{"compound": "monoclinic HfO2", "space_group": "P21/c, No. 14", "system": "Sc(Hf)–Lu(Hf) pair, charge -1, spin 1/2, about C1 symmetry, nucleus: Sc with 7 O at 2.06 to 2.25 Å, part of the defect, 2.1 Å from the atom with the most spin", "method": "HSE06", "remark": "transition-metal guests' couplings missed their lab check; this charge is never the stable one", "weakest principal component of the scandium-45 hyperfine interaction [MHz]": -14.1, "middle-magnitude principal ⁴⁵Sc HFCC [MHz]": -15.2, "scandium-45 principal hyperfine parameter of greatest magnitude [MHz]": -15.7, "⁴⁵Sc contact hyperfine coupling due to core spin polarization [MHz]": 1.94}
{"compound": "HfSiO4", "space_group": "I41/amd", "system": "Sc on Hf's site, charge +1, spin 1, about C1 symmetry, nucleus: Sc with 8 O at 2.05 to 2.77 Å, part of the defect, 2.29 Å from the atom with the most spin", "method": "HSE06", "remark": "transition-metal guests' couplings missed their lab check; a lower, rearranged state exists", "weakest principal component of the scandium-45 hyperfine interaction [MHz]": -7.13, "middle-magnitude principal ⁴⁵Sc HFCC [MHz]": -7.71, "scandium-45 principal hyperfine parameter of greatest magnitude [MHz]": -8.58, "⁴⁵Sc contact hyperfine coupling due to core spin polarization [MHz]": 0.50}